## FeS, ultrathin sheet, uniaxial ΔL/L0 = +1.5% along the in-plane direction orthogonal to a shortest lattice vector
r2SCAN results
work function φ: 4.91 eV

## WZrTe4, sheet
PBE results
work function φ: 5.04 eV

## CuO, ultrathin sheet
PBEsol results
work function φ: 5.35 eV

## MgC12, sheet, on the lattice of CdC12
PBEsol results
remark: doubtful
work function φ: 3.99 eV

## YCI, ultrathin sheet
r2SCAN results
work function φ: 4.35 eV

## GaSb, ultrathin sheet
r2SCAN results
remark: doubtful
work function φ: 5.15 eV

## Sb2TaNbS8, ultrathin sheet
PBE results
work function φ: 5.46 eV

## TiVP2S6, ultrathin sheet
LDA results
work function φ: 4.48 eV

## ZrTaS2Te2, ultrathin sheet
PBEsol+SOC results
work function φ: 4.77 eV

## MoS2, ultrathin sheet
PBE results
work function φ: 5.08 eV

## CuNiO4, ultrathin sheet, in-plane strain: +1%, biaxial
PBE+U results
work function φ: 7.97 eV

## In2STe2, ultrathin sheet
PBE+D3 results
remark: doubtful
work function φ: 5.65 eV